Calculated properties

Mo (bcc)–VSi$_{2}$ (C40) heterojunction with (110)/(0001) interface planes, listed from the bottom up, matched at 10:4 surface cells, strained by up to 0.8%, each crystal's close-packed rows turned from the last one's by 4° by r2SCAN + Landauer transport (remark: this method missed its lab check on sharp joins of pure metals; an idealized interface) → areal resistance 2.50 fΩ m², mean reflection coefficient for electrons arriving from the bottom Mo layer 79.1 %, mean interface reflection probability for electrons from the upper VSi$_{2}$ 41.6 %, Landauer conductance per unit area 0.2417 ×10¹⁵ S/m²
reaction NiCp(NO)* → Ni(cyclo[CCHCHCHCH])(NO)* + H* on Ni/Si-terminated NiSi(111) by rev-vdW-DF2 → transition-state C–H bond length for the bond being broken 1.59 angstrom, abs(ν$_{imag}$) at the TS, rigid slab 1192 cm^-1, q$_{ads}$(TS), net Bader charge -2.67 e, zero-point energy correction to the forward activation energy -0.21 eV
Cu [Fm-3m], free-standing 0.72 nm thick (100) film, 4 atomic layers, with 7.8 O atoms/nm² adsorbed in an ordered layer on the top face, 300 K, current along [001] by RPBE on rescaled r2SCAN geometries (remark: not checked against measurements) → G$_{ball}$/W (ΔE$_{F}$ = -0.2 eV) 5.39 G₀/nm, G$_{ball}$/W (ΔE$_{F}$ = -0.1 eV) 5.87 G₀/nm, G$_{ball}$/W (ΔE$_{F}$ = +0.1 eV) 7.15 G₀/nm, G$_{ball}$/W (ΔE$_{F}$ = +0.2 eV) 7.62 G₀/nm
the reaction Al(CH3CH(CH2)CH3)3Cl* + TiCl3* → Al(CH3CH(CH2)CH3)2Cl* + Ti(CH3CH(CH2)CH3)Cl3* on Al-terminated γ-TiAl(110) by harmonic transition-state theory on RPBE//rev-vdW-DF2 → log10 of the site-normalized backward rate constant in s⁻¹ at unit coverages, 300 °C 3.9
4H-SiC, oxygen atom occupying a carbon lattice site, 4H polytype, hexagonal (h) C site, charge +1, 1 unpaired electron, no free-carrier scattering, 1e20 defects/cm³, 300 K, relaxation-time approximation by HSE06 (partly with r2SCAN force constants) + T-matrix and Boltzmann transport (remark: the same calculation in r2SCAN missed its lab check on dopants that give free carriers; the defect's scattering is probably a little low; leaves out scattering by the defect's spin or reorientation; from a small supercell, whose images affect the defect strongly) → frequency at which the cumulative κ$_{L}$ reaches 50% of its total 2.7 THz, phonon MFP Λ at κ$_{cum}$/κ$_{L}$ = 50% 1400 nm
a free-standing (100) film of 3 cation layers cut from rutile (P42/mnm) SnO2, bare by one-shot HSE06 on r2SCAN+rVV10 orbitals and geometries (remark: not checked against measurements; the k-mesh can miss a band edge) → ionization energy averaged over both surfaces 9.02 eV
B4 ZnO, silver atom occupying a zinc lattice site by hybrid DFT (HSE06) → closest silver–oxygen distance, charge state +1 2.09 angstrom, Δr(Ag) from the lattice site, q = +1 0.09 angstrom, closest silver–oxygen distance, charge state 0 2.08 angstrom, Δr(Ag) from the lattice site, q = 0 0.02 angstrom, closest silver–oxygen distance, charge state -1 2.26 angstrom, Δr(Ag) from the lattice site, q = -1 0.15 angstrom
a-InGaZnO (In:Ga:Zn = 3:1:2), O atom (bonded to 2 In, 1 Ga and 1 Zn; 2.75 Å from the defect) at interstitial H (charge +1; as a hydroxyl; nearest metals Ga at 2.7 Å, In at 2.8 Å, In at 2.8 Å, In at 2.8 Å and Zn at 2.9 Å) by HSE06 on r2SCAN geometries (remark: such values missed their lab check; a learned potential made the glass; includes a lasting rearrangement of the glass) → ¹⁷O quadrupole coupling constant (C_Q) 3.30 MHz